amorphous oxide of In and Ga in the atomic ratio 3:1, O atom (bonded to 2 In and 1 Ga; 3.10 Å from the defect) at interstitial H (charge +1; as a hydroxyl; nearest metals Ga at 2.5 Å, In at 2.7 Å, Ga at 2.9 Å, Ga at 3.2 Å and In at 3.2 Å) by LAK on r2SCAN geometries (remark: such values missed their lab check; a learned potential made the glass) => ¹⁷O quadrupole coupling constant (C_Q) 4.84 MHz
amorphous InGaZnO4 cooled from the melt at 270 K/ps, O atom (bonded to 2 In and 1 Zn; 2.94 Å from the defect) at an O vacancy holding one H (charge +1; as H on metal; the missing O was bonded to 2 In and 2 Ga; nearest metals Ga at 1.8 Å, In at 2.1 Å, Ga at 2.3 Å, In at 2.5 Å and In at 3.6 Å) by LAK on r2SCAN geometries (remark: such values missed their lab check; a learned potential made the glass) => ¹⁷O quadrupole coupling constant (C_Q) 5.66 MHz
amorphous In-Ga-Zn oxide (In:Ga:Zn = 3:1:2), O atom (bonded to 4 In at 2.10 to 2.29 Å), defect-free, quenched sample 1 by DFT-r2SCAN (remark: such values missed their lab check; a learned potential made the glass) => ¹⁷O quadrupole coupling constant (C_Q) 2.96 MHz, EFG asymmetry parameter η 0.61
amorphous Ga-Zn oxide (Ga:Zn = 5:1), O atom (bonded to 3 Ga at 1.83 to 1.92 Å), defect-free, quenched sample 2 by DFT-r2SCAN (remark: such values missed their lab check; a learned potential made the glass) => ¹⁷O quadrupole coupling constant (C_Q) 6.12 MHz, EFG asymmetry parameter η 0.31
amorphous oxide of In and Zn in the atomic ratio 1:5, O atom (bonded to 4 Zn; 3.59 Å from the defect) at an O vacancy holding two H (charge +2; as one H on metal and a hydroxyl; the missing O was bonded to 1 In and 3 Zn; nearest metals Zn at 1.9 Å, Zn at 2.2 Å, In at 2.3 Å, Zn at 2.8 Å and Zn at 3.1 Å) by LAK on r2SCAN geometries (remark: such values missed their lab check; a learned potential made the glass) => ¹⁷O quadrupole coupling constant (C_Q) -2.24 MHz
amorphous In-Ga-Zn oxide (In:Ga:Zn = 10:1:1), O atom (bonded to 3 In and 1 Zn at 2.09 to 2.31 Å), defect-free, quenched sample 4 by LAK on r2SCAN geometries (remark: such values missed their lab check; a learned potential made the glass) => ¹⁷O quadrupole coupling constant (C_Q) 3.04 MHz
amorphous In-Ga-Zn oxide (In:Ga:Zn = 2:2:1), O atom (bonded to 2 In and 1 Ga; 2.87 Å from the defect) at interstitial H (charge +1; as a hydroxyl; nearest metals Ga at 2.4 Å, In at 2.5 Å, Ga at 2.5 Å, Zn at 2.6 Å and Ga at 2.9 Å) by DFT-r2SCAN (remark: such values missed their lab check; a learned potential made the glass) => ¹⁷O quadrupole coupling constant (C_Q) -3.63 MHz, EFG asymmetry parameter η 0.81
amorphous Ga-Zn oxide (Ga:Zn = 1:2), O atom (bonded to 2 Ga and 1 Zn; 3.75 Å from the defect) at an O vacancy (charge 0; the missing O was bonded to 1 Ga and 2 Zn; nearest metals Ga at 1.5 Å, Zn at 1.6 Å, Zn at 2.0 Å, Ga at 3.1 Å and Zn at 3.6 Å) by DFT-r2SCAN (remark: such values missed their lab check; a learned potential made the glass) => ¹⁷O quadrupole coupling constant (C_Q) 5.47 MHz, EFG asymmetry parameter η 0.28